DFT results

With HISS, we obtain for a (100) slab of tetragonal EuHBr (P4/nmm, no. 129) (6.1 Å thick layer) a largest spin moment on one atom of 6.854 μB.

Calculations on a neutral Mo-on-Hf antisite defect (8-fold site) in trigonal Hf5Mo5Ge6 (P321, no. 150) (32-atom cell, chemical potentials of the pure elements) with HSE06 (remark: doubtful: it includes the strain energy of another functional's geometry) yield a defect formation energy of 1.1 eV.